Computed values

(La_Zr, V_O) defect pair at the 180° domain wall parallel to (010) in the polar orthorhombic Pca2₁ phase of ZrO<sub>2</sub>, wall without tetragonal-mode reversal or polar-layer shift, moving with O kept inside its metal tetrahedron, one q = +1 complex per 54 Å² of wall, located at (0, 0, 0) and (0.25, -0.25, -0.25) in the non-polar parent cell, 3-fold O site by r²SCAN+rVV10 (remark: not checked against measurements) → pristine-wall migration barrier for the same area of wall 0.096 eV
hydroxylated α-Al2O3(0001), with 15.3 bridging OH per nm², band of the Al-O stretch of OH bonded to two Al and Ru (2 modes per cell) at the reacting site after the step Ru(dmbd)(CO)3 → Ru(dmbd)(CO)2* + CO (dmbd = 2,3-dimethylbutadiene), 1.4 nm² cell by r²SCAN+rVV10 (remark: not checked against measurements; the product may have lower forms) → IR intensity per cell with the field normal to the surface 85 km/mol
bromellite (BeO), lithium–fluorine defect pair (LiBe–FO), ground-state configuration in each charge state by HSEsol (remark: the pair may not be bound; not checked against measurements) → transition level (0/−2) above E<sub>v</sub> 8.63 eV, pressure coefficient of the energy separation from the VBM up to the (0/-2) level 29 meV/GPa, rate of change with pressure of E<sub>C</sub> − E<sub>T</sub> for the (0/-2) level 21 meV/GPa
reaction Hf(N(CH<sub>3</sub>)<sub>2</sub>)(NH<sub>2</sub>)* → Hf(NH<sub>2</sub>)* + N(CH<sub>3</sub>)<sub>2</sub>* on Hf/N-terminated HfN(100) by RPBE//rev-vdW-DF2 (remark: this method puts whole depositions too far uphill) → reaction energy E<sub>rxn</sub>, non-interacting separate adsorbates 1.00 eV
interstitial H in amorphous In-Hf-Zn-O with an In:Hf:Zn atomic ratio of 3:1:2, Δμ = 0 relative to ½H<sub>2</sub>, E<sub>F</sub> = CBM, sample 6 with 145 atoms by HISS (remark: a learned potential made the glass; not checked against measurements) → E<sub>form</sub> (q = +1, most stable site) -0.96 eV, formation energy of the charge -1 defect at its most stable site, with only hydrides counted in the -1 state -0.08 eV
3C-SiC (F-43m) with Tl on 3.12% of the C sites (1.5×10²¹ cm⁻³), periodic array of neutral dopants, at the undoped r2SCAN lattice, no spin-orbit coupling by TASK on r²SCAN geometries (remark: not checked against measurements) → shift of the lowest majority-spin VBM-derived level upon doping -0.301 eV, majority-spin spectral weight of the lowest VBM sublevel 80 %, energy shift on doping of the second-lowest component of the split valence band maximum in the majority-spin channel 1.771 eV, VBM spectral weight in the second lowest of its split levels (majority spin) 15 %
cubic AlAs, vacancy–carbon defect pair (VAs–CAs), charge +2, Cs symmetry, local vibrational mode: the 7th highest of 8, in a phonon gap by DFT-r2SCAN (remark: the structure may be metastable in r2SCAN) → modal KE fraction (nearby As, 3rd highest value of 3) 0.02
a-InZnO (In:Zn = 1:2), O atom (bonded to 4 Zn; 3.49 Å from the defect) at an O vacancy holding one H (charge +1; as H on metal; the missing O was bonded to 1 In and 3 Zn; nearest metals Zn at 1.9 Å, Zn at 1.9 Å, In at 2.4 Å, Zn at 2.8 Å and In at 3.0 Å) by DFT-r2SCAN (remark: such values missed their lab check; a learned potential made the glass; includes a lasting rearrangement of the glass) → nuclear quadrupole coupling constant C_Q of ¹⁷O -1.61 MHz, EFG tensor asymmetry 0.51
the reaction HCOOH* → CHOH* + O* on Ir(211) precovered with 1.6 (MeCp) per nm², 1.82 nm² cell by RPBE//rev-vdW-DF2 (remark: the clean surface's cell may differ in width) → ΔE<sub>TS</sub> relative to the clean surface (gas-phase reference for both) -0.12 eV
cubic Y<sub>2</sub>O<sub>3</sub> (Ia-3, #206), bismuth atom occupying an yttrium lattice site (BiY), Y site type: 6 × O at mean 2.28 Å, spin polarization 0 μB at q = -2 and 1 μB at q = -3, metastable minimum used for q = -3 by DFT-HSE06 (remark: one charge is never the lowest (negative U); one charge would lose its carrier to a band; such energies were too low in their lab check) → vertical photoionisation energy for electron release from charge state -3 1.49 eV
gaseous Co(C2Me2)(CO)2(NO)⁻, doublet, anion of: (2-butyne)dicarbonyl(nitrosyl)cobalt by ωB97X-D3(BJ) → Co Hirshfeld charge -0.01 e, Hirshfeld charge on the 2-butyne ligand -0.25 e, Hirshfeld charge on each CO ligand -0.12 e, net Hirshfeld charge of the nitrosyl ligand -0.50 e, Hirshfeld spin density on Co -0.79, Hirshfeld spin population on the 2-butyne ligand 0.01
gas-phase protolysis Ir(EtCp)(CO)2 + N2H4 → Ir(NH2NH)(CO)2 + EtCpH, EtCpH: 1-ethylcyclopentadiene by transition-state theory with Eckart tunneling on ωB97M-V//ωB97X-D3(BJ) (remark: this method missed its lab check on rates) → decadic logarithm of the fraction of reactive collisions in the infinite-pressure limit at 100 °C -21.7, decadic logarithm of the fraction of reactive collisions in the infinite-pressure limit at 200 °C -18.4, decadic logarithm of the fraction of reactive collisions in the infinite-pressure limit at 300 °C -16.1, decadic logarithm of the fraction of reactive collisions in the infinite-pressure limit at 400 °C -14.5
InGaZnO<sub>4</sub> in the amorphous phase, O atom (bonded to 2 Ga and 1 Zn; 3.03 Å from the defect) at an O vacancy with one H 2.2 Å away (charge -1; as H on metal; the missing O was bonded to 1 In, 1 Ga and 1 Zn; the metals nearest to the vacant site are In at 1.6 Å, Ga at 1.7 Å, Zn at 2.5 Å, Zn at 2.7 Å and Ga at 3.7 Å) by LAK on r²SCAN geometries (remark: such values missed their lab check; a learned potential made the glass; metals trap two of the electrons, and in HSE06 such forms are almost never as stable as charge +1) → nuclear quadrupole coupling constant C_Q of ¹⁷O 4.37 MHz
Ni2Si (Pnma), He migration by the interstitial mechanism, at the highest saddle for diffusion along [010], He next to 3 Ni and 1 Si by DFT-r2SCAN (remark: rough, from a coarse k-mesh) → relaxation volume 9.7 Å^3
tetragonal SiO<sub>2</sub> (P4<sub>1</sub>2<sub>1</sub>2, #92), α-cristobalite, uniaxial tension along [110], other stresses relaxed by DFT-PBEsol (remark: not checked against measurements; in r2SCAN an instability sets in before the peak) → critical engineering strain ε<sub>c</sub> at peak tensile stress 55 %
TiSi<sub>2</sub>O<sub>6</sub> glass, reaction Si-O + NH3 → Si-NH2 + H-O of one molecule with one Si-O bond, attack at Si 4-fold coordinated by O, leaving O linked to 1 Si and 1 Ti with a 159° bond angle, one 1.61 Å bond chosen for low product energy by PBE0-D3(BJ) on r²SCAN+rVV10 geometries (remark: not checked against measurements; a learned potential made the glass; other bonds change too; the search is unsure in glasses with a metal; includes a lasting rearrangement of the glass) → initial-state energy (molecule next to the bond) referenced to the free gas and the bare glass -0.61 eV